DFT results

aqueous [VO2F(OH)]⁻, tetrahedral, singlet / B3LYP-D4/C-PCM with 12 explicit outer waters / average first-shell V–F distance: 1.797 Å / mean V=O distance: 1.629 Å / average V–O(hydroxide) bond length: 1.794 Å / count of donated hydrogen bonds to outer-sphere water: 1 / number of HOH···solute hydrogen bonds from the outer waters: 5
[VOF5]³⁻ in aqueous solution, octahedral, S = 1/2 / B3LYP-D4/C-PCM with 12 explicit outer waters / average first-shell V–F distance: 1.995 Å / mean V=O distance: 1.609 Å / count of donated hydrogen bonds to outer-sphere water: 0.00 / number of HOH···solute hydrogen bonds from the outer waters: 11
[VF2(OH)(H2O)3]+ in aqueous media, octahedral, S = 1/2 / B3LYP-D4/C-PCM with 12 explicit outer waters / average first-shell V–F distance: 1.846 Å / average V–O(hydroxide) bond length: 1.705 Å / mean bond length ⟨V–Ow⟩: 2.069 Å / count of donated hydrogen bonds to outer-sphere water: 7 / number of HOH···solute hydrogen bonds from the outer waters: 1